DFT results

Zn5Cu7Ni14RbTe2 (P4mm)
functional: r2SCAN meta-GGA
theoretical density: 8.26 g cm⁻³
E_compound − E_competing phases: 68 meV atom⁻¹
cohesive energy (E_coh): 3.75 eV/atom
DOS at EF: 0.50 per eV per atom

ordered In0.5Ga0.5Sb (320) (Pna21)
functional: r2SCAN meta-GGA
surface energy γ: 0.43 J/m^2

Be3MgTe2Se2 (Pmn21)
functional: r2SCAN+rVV10
volume per atom: 21.9 Å^3/atom

ZnLi2SiSe4 (I-42m)
functional: r2SCAN+rVV10
bulk modulus B: 44 GPa

cubic Rh2NiO4
functional: r2SCAN+U
computed smallest direct gap: 1.17 eV
computed E_gap with SO coupling: 1.16 eV

Cs2Ga2O7B2 (P321)
functional: HSE06 hybrid DFT
computed electronic band gap: 5.54 eV

Al2Os2Th3Ho5 (F-43m)
functional: r2SCAN meta-GGA
volume per atom: 25.6 Å^3/atom

SrSnGe (Pnma)
functional: r2SCAN+rVV10
theoretical density: 5.17 g cm⁻³
E_compound − E_competing phases: 90 meV atom⁻¹
cohesive energy (E_coh): 3.68 eV/atom